DFT results

CuPt-ordered GaAlAs₂ (space group R3m), (0001) biaxial strain, ε∥ = +3.6%, ε⊥ = 0 | SevenNet-0 (machine-learned potential) | E(ε) − E(0) 25.81 meV/atom | mean in-plane normal stress in the tension-positive convention 4.407 GPa
Ca₂ZrSnO₆ (space group P4/mmm) | DFT-r2SCAN | calculated electronic band gap 3.54 eV
BaPbTi₂O₆ (space group Pmm2) | DFT-r2SCAN | formation energy per atom -3.00 eV atom⁻¹
GeSe, free-standing 2D crystal, +1.5% in-plane biaxial strain | WC | calculated electronic band gap 1.19 eV